{"formula": "silver phosphate", "sg": "P4̄3n", "case": "V_P (q = 0), 32-atom supercell, referenced to the pure elements", "xc": "revPBE+D3(BJ)", "remark": "doubtful: it includes the strain energy of another functional's geometry", "formation energy [eV]": 12.13}